Task: estimate the r2SCAN+rVV10 result for monoclinic C13H9N5O5Zn in C2/c.
Answer: average Bader volume per Zn atom 9.1 Å^3, average Bader volume per C atom 9.4 Å^3, average Bader volume per O atom 14.7 Å^3, average Bader volume per N atom 10.6 Å^3 and average Bader volume per H atom 5.6 Å^3

Q: What does DFT (r2SCAN) give for orthorhombic NbNiPd in Pmmn?
A: The average Bader volume per Nb atom is 13.4 Å^3, the average Bader volume per Ni atom is 12.9 Å^3 and the average Bader volume per Pd atom is 16.6 Å^3.

Q: What does DFT (r2SCAN) give for tetragonal TaVPt14 in P4/mmm?
A: The average Bader volume per Ta atom is 11.2 Å^3, the average Bader volume per V atom is 9.0 Å^3 and the average Bader volume per Pt atom is 16.0 Å^3.

Q: What does DFT (r2SCAN) give for Zr8C3ON4 in R-3m?
A: The average Bader volume per Zr atom is 11.6 Å^3, the average Bader volume per C atom is 14.2 Å^3, the average Bader volume per O atom is 11.9 Å^3 and the average Bader volume per N atom is 12.9 Å^3.

Q: What does DFT (r2SCAN) give for cubic ScRuZn4 in F-43m?
A: The average Bader volume per Sc atom is 10.7 Å^3, the average Bader volume per Ru atom is 21.0 Å^3 and the average Bader volume per Zn atom is 13.6 Å^3.

Task: estimate the r2SCAN+rVV10 result for monoclinic SrSn5Cl12 in C2/m.
Answer: average Bader volume per Sr atom 18.9 Å^3, average Bader volume per Sn atom 23.0 Å^3 and average Bader volume per Cl atom 32.5 Å^3

Q: What does DFT (r2SCAN) give for monoclinic CaMg3Ta2N6 in C2/m?
A: The average Bader volume per Ca atom is 10.4 Å^3, the average Bader volume per Mg atom is 5.0 Å^3, the average Bader volume per Ta atom is 9.9 Å^3 and the average Bader volume per N atom is 15.0 Å^3.

Q: What does DFT (r2SCAN) give for fergusonite TbTaO4?
A: The average Bader volume per Tb atom is 13.1 Å^3, the average Bader volume per Ta atom is 9.6 Å^3 and the average Bader volume per O atom is 12.9 Å^3.

Q: What does r2SCAN+rVV10 give for VS2 in Fmm2?
A: The average Bader volume per V atom is 8.8 Å^3 and the average Bader volume per S atom is 22.4 Å^3.

Q: What does DFT (r2SCAN) give for hexagonal ZrTiCSe in P-6m2?
A: The average Bader volume per Zr atom is 12.8 Å^3, the average Bader volume per Ti atom is 9.3 Å^3, the average Bader volume per C atom is 14.8 Å^3 and the average Bader volume per Se atom is 22.9 Å^3.

Task: estimate the DFT (r2SCAN) result for orthorhombic Sc3HfSi8 in Pmm2.
Answer: average Bader volume per Sc atom 10.6 Å^3, average Bader volume per Hf atom 13.6 Å^3 and average Bader volume per Si atom 19.3 Å^3

Task: estimate the DFT (r2SCAN) result for MgNi14Cu in Amm2.
Answer: average Bader volume per Mg atom 4.6 Å^3, average Bader volume per Ni atom 11.2 Å^3 and average Bader volume per Cu atom 11.9 Å^3

Task: estimate the DFT (r2SCAN) result for tetragonal Ti6CoRh in I4/mmm.
Answer: average Bader volume per Ti atom 14.1 Å^3, average Bader volume per Co atom 17.3 Å^3 and average Bader volume per Rh atom 22.3 Å^3

Task: estimate the DFT (r2SCAN) result for cubic Cr3S4 in Fd-3m.
Answer: average Bader volume per Cr atom 11.1 Å^3 and average Bader volume per S atom 23.5 Å^3

Task: estimate the DFT (r2SCAN) result for tetragonal CaLa2Rh4Ga3 in P-4m2.
Answer: average Bader volume per Ca atom 12.6 Å^3, average Bader volume per La atom 22.2 Å^3, average Bader volume per Rh atom 23.2 Å^3 and average Bader volume per Ga atom 16.7 Å^3

Task: estimate the r2SCAN+U result for MgCr2O2(PO4)2 in Fddd.
Answer: average Bader volume per Mg atom 5.8 Å^3, average Bader volume per Cr atom 7.0 Å^3, average Bader volume per P atom 2.7 Å^3 and average Bader volume per O atom 12.9 Å^3

Q: What does r2SCAN+U give for Sr2GaWO6 in P21/c?
A: The average Bader volume per Sr atom is 15.5 Å^3, the average Bader volume per Ga atom is 6.7 Å^3, the average Bader volume per W atom is 9.4 Å^3 and the average Bader volume per O atom is 12.4 Å^3.

Q: What does DFT (r2SCAN) give for tetragonal Y2AuZn in P4/mmm?
A: The average Bader volume per Y atom is 16.5 Å^3, the average Bader volume per Au atom is 31.2 Å^3 and the average Bader volume per Zn atom is 26.8 Å^3.

Task: estimate the DFT (r2SCAN) result for monoclinic RuSi in P21/c.
Answer: average Bader volume per Ru atom 15.5 Å^3 and average Bader volume per Si atom 10.3 Å^3

Task: estimate the r2SCAN+rVV10 result for Tl2HgSiSe4 in I-42m.
Answer: average Bader volume per Tl atom 27.6 Å^3, average Bader volume per Hg atom 24.4 Å^3, average Bader volume per Si atom 8.6 Å^3 and average Bader volume per Se atom 31.4 Å^3

Q: What does DFT (r2SCAN) give for monoclinic LiYW2O8 in P2/c?
A: The average Bader volume per Li atom is 3.4 Å^3, the average Bader volume per Y atom is 12.4 Å^3, the average Bader volume per W atom is 9.0 Å^3 and the average Bader volume per O atom is 14.0 Å^3.

Task: estimate the DFT (r2SCAN) result for monoclinic K4Pa3Si4O17 in C2/m.
Answer: average Bader volume per K atom 22.5 Å^3, average Bader volume per Pa atom 16.5 Å^3, average Bader volume per Si atom 2.8 Å^3 and average Bader volume per O atom 18.5 Å^3

Q: What does DFT (r2SCAN) give for trigonal Pd2InGa2 in P-3m1?
A: The average Bader volume per Pd atom is 19.2 Å^3, the average Bader volume per In atom is 17.7 Å^3 and the average Bader volume per Ga atom is 16.4 Å^3.

Q: What does r2SCAN+rVV10 give for trigonal RbAgAl2Cl8 in P-3?
A: The average Bader volume per Rb atom is 29.2 Å^3, the average Bader volume per Ag atom is 19.2 Å^3, the average Bader volume per Al atom is 4.5 Å^3 and the average Bader volume per Cl atom is 32.2 Å^3.

Task: estimate the DFT (r2SCAN) result for Mg9Ni4In11 in Cmmm.
Answer: average Bader volume per Mg atom 7.3 Å^3, average Bader volume per Ni atom 18.3 Å^3 and average Bader volume per In atom 30.6 Å^3

Task: estimate the DFT (r2SCAN) result for tetragonal LaScAg in P4/nmm.
Answer: average Bader volume per La atom 29.3 Å^3, average Bader volume per Sc atom 14.0 Å^3 and average Bader volume per Ag atom 38.3 Å^3

Q: What does r2SCAN+rVV10 give for rhombohedral Ta2CSe2 in R-3m?
A: The average Bader volume per Ta atom is 11.9 Å^3, the average Bader volume per C atom is 12.0 Å^3 and the average Bader volume per Se atom is 25.6 Å^3.

Task: estimate the DFT (r2SCAN) result for orthorhombic ErNiGe in Pnma.
Answer: average Bader volume per Er atom 15.2 Å^3, average Bader volume per Ni atom 15.9 Å^3 and average Bader volume per Ge atom 20.2 Å^3

Task: estimate the DFT (r2SCAN) result for NaAgZrSe3 in P21/m.
Answer: average Bader volume per Na atom 10.4 Å^3, average Bader volume per Ag atom 19.4 Å^3, average Bader volume per Zr atom 13.6 Å^3 and average Bader volume per Se atom 33.1 Å^3

Q: What does DFT (r2SCAN) give for tetragonal CaMgMo2O8 in I-4m2?
A: The average Bader volume per Ca atom is 11.1 Å^3, the average Bader volume per Mg atom is 5.5 Å^3, the average Bader volume per Mo atom is 10.7 Å^3 and the average Bader volume per O atom is 15.8 Å^3.

Q: What does DFT (r2SCAN) give for Ca2MnNi3Ge4 in P-4m2?
A: The average Bader volume per Ca atom is 13.1 Å^3, the average Bader volume per Mn atom is 14.0 Å^3, the average Bader volume per Ni atom is 15.7 Å^3 and the average Bader volume per Ge atom is 19.9 Å^3.

Q: What does r2SCAN+rVV10 give for rhombohedral CrZr3Se8 in R-3m?
A: The average Bader volume per Cr atom is 10.8 Å^3, the average Bader volume per Zr atom is 13.1 Å^3 and the average Bader volume per Se atom is 31.1 Å^3.